Simulation summary

Crystal, Space group, Case, Functional, Remark, Result
AlIn2Ga3As6, P31m, -, GGA-PBEsol, -, atomic volume 24.6 A^3/atom
WN (tungsten mononitride), P6_3mc, -, GGA-PBEsol, -, lattice parameter a 2.887 Å; lattice parameter c 6.399 Å
antifluorite lithium selenide (1 1 1), -, 10.3 Å slab, GGA-PBEsol, -, ionization potential 4.61 eV
SrZrTe6, Amm2, "2D slab, 1-layer", PBE+D3(BJ), doubtful, work function 4.30 eV